Computed values

Q: What does ωB97X-D3(BJ) give for the product complex for the gas-phase ligand-exchange reaction SiH3N(CH3)2 + BBr3 → SiH2BrN(CH3)2 + BHBr2 (singlet)?
A: The interatomic distance R(Si-H) for the bond cleaved during the reaction is 3.83 angstrom, the Mayer bond order of the Si–H bond broken in the reaction is 0.00, the interatomic distance R(B-Br) for the bond cleaved during the reaction is 4.64 angstrom, the Mayer bond order of the B–Br bond broken in the reaction is 0.00, the Si-Br internuclear distance for the bond formed in going from reactants to products is 2.22 angstrom and the Mayer bond order for the silicon–bromine bond established in the course of the reaction is 1.13.

Task: estimate the ωB97X-D3(BJ) result for the precursor complex for the gas-phase SiH3N(CH3)2 + SiHCl → CH3N(CH3)SiH2SiH2Cl insertion (singlet).
Answer: interatomic distance R(Si-H) for the bond cleaved during the reaction 1.47 angstrom, Mayer bond order of the Si–H bond broken in the reaction 0.97, Si–Si distance (bond formed in the reaction) 3.18 angstrom, MBO(Si–Si) for the bond made in the reaction 0.04, Si-H internuclear distance for the bond formed in going from reactants to products 3.31 angstrom and Mayer bond order for the silicon–hydrogen bond established in the course of the reaction 0.00

Task: estimate the ωB97X-D3(BJ) result for gas-phase ligand exchange between SiH2I2 and AlI3 to form SiHI3 and AlHI2.
Answer: length of the reacting Si–H bond in the first reactant 1.48 angstrom, Mayer's bond order for the reacting silicon-hydrogen bond in the first-listed reactant 0.94, Hirshfeld charge q_Si in reactant 1 0.24 e, bond distance d(Al–I) (reactant 2, reacting bond) 2.43 angstrom, Mayer bond order (MBO) of the reactive Al–I bond in the second reactant 1.29 and Al Hirshfeld charge (reactant 2) 0.35 e

Task: estimate the ωB97X-D3(BJ) result for the oxidative addition of SiH2Cl2 to Ir(C2H4)(acac) in the gas phase, giving IrH(SiHCl2)(C2H4)(acac) (acac: acetylacetonate).
Answer: interatomic distance of the former Si–H bond in the product 2.01 angstrom, residual Si···H Mayer bond order in the product after cleavage of that bond 0.24, newly formed Ir–Si bond distance in the product 2.24 angstrom, Mayer's bond order for the new iridium-silicon bond in the reaction product 1.04, newly formed Ir–H bond distance in the product 1.58 angstrom and Mayer's bond order for the new iridium-hydrogen bond in the reaction product 0.74

Task: estimate the B3LYP-D4/C-PCM result for the intermediate in the aqueous oxidation of the Si-H bond of SiH(GeH3)(OH)-H (a cluster model of SiGe) by H2O2 (3 further explicit waters, etchant at 1 mol/L, multistep oxidation; at this point: adduct).
Answer: length of the Si–H bond to the leaving group 1.489 angstrom

Task: estimate the ωB97X-D3(BJ) result for gas-phase ligand exchange between SiBr4 and SiH(CH3)3 to form SiHBr3 and SiBr(CH3)3.
Answer: newly formed Si–H bond distance in product 1 1.47 angstrom, Mayer's bond order for the new silicon-hydrogen bond in the first-listed product 0.94, Hirshfeld atomic charge of silicon in product 1 0.28 e, new Si–Br bond length in the second product 2.24 angstrom, Si–Br Mayer bond order in the second product (new bond) 1.06 and partial atomic charge of silicon in the second product (Hirshfeld method) 0.37 e

Task: estimate the ωB97X-D3(BJ) result for the transition state for the gas-phase ligand-exchange reaction SiH2I2 + BCl3 → SiHClI2 + BHCl2 (singlet path).
Answer: distance between the Si and H atoms of the bond being broken 1.64 angstrom, Mayer bond order of the breaking Si–H bond 0.48, distance between the B and Cl atoms of the bond being broken 1.90 angstrom, Mayer bond order of the breaking B–Cl bond 0.88, bond-forming Si···Cl distance 2.44 angstrom and Mayer bond order of the developing silicon–chlorine bond 0.52